First-principles data

crystal & method & remark & result \\
\hline
a-AlTaO$_{4}$–Si$_{3}$Ge interface & dielectric-dependent PBE0 & a learned potential made the glass; this method failed its lab check & calculated band gap of the dielectric 6.361 eV \\
ML molybdenum ditelluride/osmium (0001) interface & r²SCAN+rVV10 with HSE06 band edges & this method failed a lab check: a barrier's change between two contacts, against spectra & Schottky barrier to the conduction band 0.733 eV; Schottky barrier to the valence band 0.643 eV \\
indium (101) on an yttrium borate (100) substrate & r²SCAN+rVV10 & - & minimum interfacial distance 2.37 Å; potential step due to the interface dipole 1.13 eV \\
P63/mmc MnBi(10-10) on F-43m ZrCoBi(110) & r²SCAN+rVV10 with HSE06 band edges & this method failed a lab check: a barrier's change between two metals on one substrate & Schottky barrier to the conduction band 0.68 eV; Schottky barrier to the valence band 0.61 eV \\
magnesium sulfide–In$_{0.375}$Al$_{0.5625}$Ga$_{0.0625}$P heterointerface (substrate: GaAs(110)) & HSE06+SOC & this method failed a lab check: barrier for electrons & conduction band lineup (second layer measured from the first layer) -0.337 eV \\
GaAs$_{1-x}$P$_{x}$ (x = 0.1875)–GaAs$_{0.3125}$P$_{0.5}$Sb$_{0.1875}$ heterointerface (substrate: GaAs$_{0.8125}$P$_{0.1875}$(001)) & HSE06+SOC & - & conduction band lineup (second layer measured from the first layer) 0.176 eV; valence band lineup (first layer measured from the second layer) -0.155 eV; calculated band gap E$_{g}$ of the first layer 1.554 eV; calculated band gap E$_{g}$ of the second layer 1.575 eV \\
In$_{0.5625}$Ga$_{0.4375}$As$_{0.75}$P$_{0.25}$–indium phosphide heterointerface (substrate: InP(110)) & HSE06+SOC & - & conduction band lineup (second layer measured from the first layer) 0.244 eV; valence band lineup (first layer measured from the second layer) 0.368 eV; calculated band gap E$_{g}$ of the first layer 0.772 eV; calculated band gap E$_{g}$ of the second layer 1.384 eV \\
niobium arsenide (101) on a zinc orthostannate (010) [spinel (110)] substrate & r²SCAN+rVV10 & this method failed a lab check: work of separation & interfacial work of separation 2.58 J m-2 \\
cobalt aluminate (111) on hexagonal molybdenum disulfide (0001) & r²SCAN+rVV10 with HSE06 band edges & - & valence band lineup (film measured from the substrate) -1.08 eV; conduction band lineup (film measured from the substrate) 2.56 eV \\
Y$_{2}$Au on a diamond (110) substrate & r2SCAN & - & γ$_{int}$ 3.57 J m-2 \\
F-43m CdTe(110) on I-42d AgInTe2(110) & r²SCAN+rVV10 with HSE06 band edges & not checked against measurements & valence band lineup (film measured from the substrate) -0.25 eV; conduction band lineup (film measured from the substrate) 0.24 eV \\
R-3m Sb2Te3(0001) on R-3m GeSb2Te4(0001) & r²SCAN+rVV10 & - & interfacial work of separation 0.34 J m-2; minimum interfacial distance 3.90 Å; potential step due to the interface dipole 0.01 eV \\
lithium tantalate (11$\bar{2}$0) on a zinc metastannate (11$\bar{2}$0) substrate & r²SCAN+rVV10 & - & interfacial work of separation 3.37 J m-2; minimum interfacial distance 1.95 Å; potential step due to the interface dipole -0.45 eV \\
erbium arsenide (100) on an aluminum arsenide (100) substrate & r²SCAN+rVV10 & - & minimum interfacial distance 2.78 Å; potential step due to the interface dipole -1.28 eV \\
P6/mmm TaB2(10-12) on P3121 Se(10-10) & r²SCAN+rVV10 with HSE06 band edges & this method failed a lab check: a barrier's change between two metals on one substrate & Schottky barrier to the conduction band 0.90 eV; Schottky barrier to the valence band 0.67 eV \\
thallium (0001) coating on corundum-structured alumina (01$\bar{1}$2) & r²SCAN+rVV10 with HSE06 band edges & - & Schottky barrier to the conduction band 3.70 eV \\